Benchmark for Ti6Ni16Si7 (Fm-3m)

Lattice constant a
- calculated, DFT-PBE: 11.17 Å
- expt.: 11.187 Å (Mg6Cu16Si7 type)